First-principles data

crystal	theory	ground-spin-state multiplicity
gaseous CF3	ωB97M-V//PBE0-D3(BJ)	2